DFT results

formula & case & method & remark & result \\
\hline
amorphous HfO$_2$ at 6.7 OH per nm² with surface O-MoO$_2$Br* formed via O-H* + MoO$_2$Br$_2$ → O-MoO$_2$Br* + HBr & reaction MoO2Br* + H2 → MoHOBr(OH)*, at a gas pressure of 10 Pa, in a 1.19 nm² simulation cell & transition-state theory on HSE06-D3(BJ)//r²SCAN+rVV10 & not checked against measurements; one patch of a glass that a learned potential made; the product can fall back, so it assumes a further step that takes 1 s; with estimated vibrations & log10 of the net turnover frequency in s⁻¹ at 150 °C, neglecting competing reactions -17.8; log10 of the net turnover frequency in s⁻¹ at 250 °C, neglecting competing reactions -16.6; log10 of the net turnover frequency in s⁻¹ at 350 °C, neglecting competing reactions -15.9; log10 of the net turnover frequency in s⁻¹ at 450 °C, neglecting competing reactions -15.4 \\
dehydrated a-SiO$_2$ (1.4 free OH nm⁻², strained and exposed Si) & reaction [C6H5N]H* + Ru(EtCp)2 → [C6H5N]Ru(EtCp)* + EtCpH (Ru(EtCp)2 = bis(ethylcyclopentadienyl)ruthenium) at a full inhibitor layer of aniline (bound by aniline → C6H6N* + H*; 1.4 per nm²), less one molecule per cell,, at a gas pressure of 10 Pa, in a 1.45 nm² simulation cell & transition-state theory on HSE06-D3(BJ)//r²SCAN+rVV10 & not checked against measurements; crowded by its periodic images; one patch of a glass that a learned potential made; the slab has a lower form; with estimated vibrations & log10 of the net turnover frequency in s⁻¹ at 150 °C, neglecting competing reactions -27.5; log10 of the net turnover frequency in s⁻¹ at 250 °C, neglecting competing reactions -22.8; log10 of the net turnover frequency in s⁻¹ at 350 °C, neglecting competing reactions -19.6 \\
TiN (100), bare & reaction C3H7O* + H2 → iPrOH + H* at a full inhibitor layer of isopropanol (bound by iPrOH → C3H7O* + ½ H2; 5.0 per nm²), at a gas pressure of 10 Pa, in a 1.78 nm² simulation cell & transition-state theory on r²SCAN+rVV10 & this method missed its lab check on layers' densities and losses; the reference surface relaxed to a lower form & log10 of the net turnover frequency in s⁻¹ at 150 °C, neglecting competing reactions -13.1; log10 of the net turnover frequency in s⁻¹ at 250 °C, neglecting competing reactions -9.1; log10 of the net turnover frequency in s⁻¹ at 350 °C, neglecting competing reactions -6.4; log10 of the net turnover frequency in s⁻¹ at 450 °C, neglecting competing reactions -4.5 \\